crystal & case & method & remark & result \\
\hline
amorphous Si$_3$N$_4$ with 4.3 NH$_2$/nm² and 4.3 NH/nm² & band of the antisymmetric C-H stretch of CH3 bonded to Si (6 modes per cell) at the reacting site after the step N-H* + SiMe3(NMe2) → N-SiMe3* + HNMe2, computational cell 1.2 nm² in area & rev-vdW-DF2 & one small patch, and a learned potential made the glass; the product may have lower forms & d$_{avg}$ of the bonds involved in the stretching mode 1.103 Å \\
O/Ru(0001) at θ = 1/4 ML, hcp hollow sites, (2×2) & band of the antisymmetric Pt-C stretch of CH3 bonded to Pt (mixed with the skeletal bend at CH bonded to two C and Pt; 3 modes per cell) at the reacting site after the step Pt(MeCp)Me3 → C9H15Pt* + H* (Pt(MeCp)Me3 dissociates at a C-H bond of the ring's methyl), computational cell 1.0 nm² in area & PBEsol & the product may have lower forms & d$_{avg}$ of the bonds involved in the stretching mode 2.049 Å \\
amorphous InGaZnO4 with 6.9 OH per nm² & band of the O-H stretch of hydrogen-bonded OH bonded to Ga and In (the higher in wavenumber of 2 such; one mode per cell) at the reacting site before the step O-H* + O-SiH2(NEt2)* → (O)2SiH2* + HNEt2 (earlier: SiH2(NEt2)2 binds at O-H and loses NEt2 as HNEt2), 1.2 nm² cell & r2SCAN+rVV10 & one small patch, and a learned potential made the glass & d$_{avg}$ of the bonds involved in the stretching mode 0.981 Å; Cartesian force constant of the bonded pair projected onto the bond axis 41.0 eV/Å²; H-bond contact distance between H and O 1.84 Å \\
α-quartz SiO2(0001) with 9.7 geminal silanols per nm² & band of the Si-O stretch of OH bonded to Si (the lower in wavenumber of 2 such; one mode per cell), 1.4 nm² cell & r2SCAN+rVV10 & - & d$_{avg}$ of the bonds involved in the stretching mode 1.636 Å; Cartesian force constant of the bonded pair projected onto the bond axis 24.8 eV/Å² \\
clean Ir(111) & band of the Ir-F stretch of F bonded to Ir (one mode per cell) at the reacting site after the step MoF6 → MoF5* + F*, computational cell 1.0 nm² in area & r2SCAN+rVV10 & the product may have lower forms & d$_{avg}$ of the bonds involved in the stretching mode 1.948 Å; Cartesian force constant of the bonded pair projected onto the bond axis 17.7 eV/Å² \\
OH-terminated α-Al$_2$O$_3$(0001) with 15.3 bridging OH nm⁻² & band of the O-H stretch of hydrogen-bonded OH bonded to two Al (the higher in wavenumber of 2 such; one mode per cell) at the reacting site after the step O-H* + (O)2MoF4* → (O)3MoF3* + HF (earlier: MoF6 binds at O-H and loses F as HF, then the grafted group loses F as HF to another O-H), computational cell 1.4 nm² in area & PBEsol & the product may have lower forms & d$_{avg}$ of the bonds involved in the stretching mode 0.987 Å \\
adsorbate-free ($\bar{1}$11) face of monoclinic-phase HfO$_2$ & band of the symmetric Mo-F stretch of F bonded to Mo (one mode per cell) at the reacting site after the step MoF6 → MoF5* + F*, computational cell 1.3 nm² in area & PBEsol & other bonds also changed, which the equation doesn't show; the product may have lower forms & d$_{avg}$ of the bonds involved in the stretching mode 1.845 Å \\
H-passivated Si(111) surface with one H bonded to each top-layer Si & band of the Hf-N stretch of N bonded to two C and Hf (mixed with the rock of CH3 bonded to C; 2 modes per cell) at the reacting site after the step Si-H* + Hf(NEtMe)4 → Si-Hf(NEtMe)3* + HNEtMe, computational cell 1.2 nm² in area & rev-vdW-DF2 & the product may have lower forms & d$_{avg}$ of the bonds involved in the stretching mode 2.021 Å \\